ordered In0.25Al0.75As (space group P-43m, #215), substitutional magnesium impurity at the indium site, alloy with ordered site occupancies by DD-RSH-CAM + a hydrogenic model with r²SCAN's band mass (remark: this method missed its lab check) -> transition level above valence band (0/-1) 0.09 eV, transition level below conduction band (0/-1) 2.17 eV